First-principles data

formula  symmetry  functional  remark  total magnetic moment per atom [Bohr magnetons per atom]
FeAlSb  P3m1  r2SCAN+rVV10  the magnetic order is undecided  0.83
Cs<sub>23</sub>Ti<sub>12</sub>O<sub>35</sub> (cesium titanium oxide)  P1  HSE  the magnetic order is undecided  0.01